Simulation summary

[DFT-PBE] Sr2In2AlPb [P3m1], +3.6% uniaxial strain along [1-100]: density of states N(E) averaged over approximately EF ± 0.2 eV = 0.537 states/eV per atom, strain energy Es = 3.627 meV per atom, axial stress under uniaxial loading (tensile positive) = 1.000 GPa
[DFT-PBE] Cr [Im-3m]: density of states N(E) averaged over approximately EF ± 0.2 eV = 0.692 states/eV per atom, average band velocity magnitude at EF = 5.248 10⁵ m/s, polycrystalline shear modulus in the Voigt-Reuss-Hill approximation = 127.0 GPa, polycrystalline Young's modulus (Hill) = 328.6 GPa, elastic modulus C11 = 497.7 GPa, elastic modulus C12 = 150.1 GPa [expt.: shear modulus = 115.3 GPa (bcc), Young's modulus = 279.1 GPa (293 K), C11 = 346 GPa (single crystal), C12 = 67.8 GPa (bcc, single crystal, 298 K)]
[DFT (LDA)] HfMoS₂Te₂ [P3m1]: density of states N(E) averaged over approximately EF ± 0.2 eV = 0.418 states/eV per atom
[DFT-PBE] AuC₆ [P6/mmm], at 12 GPa: density of states N(E) averaged over approximately EF ± 0.2 eV = 0.136 states/eV per atom
[DFT-PBEsol] Pt3PdGeSi3 [Pm], -1.5% biaxial strain in the (100) plane: density of states N(E) averaged over approximately EF ± 0.2 eV = 0.238 states/eV per atom, strain energy Es = 5.545 meV per atom, average in-plane normal stress (+ tensile, − compressive) = -4.029 GPa
[AM05] BAlAsSb [P3m1]: density of states N(E) averaged over approximately EF ± 0.2 eV = 0.236 states/eV per atom, average band velocity magnitude at EF = 5.547 10⁵ m/s
[DFT-PBEsol] MnCoTe2S2 [Pm], +3.6% biaxial strain in the (001) plane (remark: doubtful): density of states N(E) averaged over approximately EF ± 0.2 eV = 0.674 states/eV per atom, spin polarization near EF = 13.90 %, maximum local spin moment = 2.900 μB
[rev-vdW-DF2] SnMoS₂Te₂ [P3m1]: density of states N(E) averaged over approximately EF ± 0.2 eV = 0.586 states/eV per atom
[DFT-PBE] MoRe [Pm3̄m], at 16 GPa: density of states N(E) averaged over approximately EF ± 0.2 eV = 0.908 states/eV per atom, average band velocity magnitude at EF = 6.448 10⁵ m/s, enthalpy relative to the P3m1 phase = -110.8 meV per atom
[DFT-PBE] rocksalt silicon carbide: density of states N(E) averaged over approximately EF ± 0.2 eV = 0.150 states/eV per atom, total-energy difference E − E_P3m1 = 739.3 meV per atom, average band velocity magnitude at EF = 5.020 10⁵ m/s
[DFT-PBEsol] InPN₂ [P3m1], on the lattice of InBN2: density of states N(E) averaged over approximately EF ± 0.2 eV = 0.439 states/eV per atom, average band velocity magnitude at EF = 3.273 10⁵ m/s
[DFT-PBE] indium bismuthide [P6₃/mmc]: density of states N(E) averaged over approximately EF ± 0.2 eV = 0.588 states/eV per atom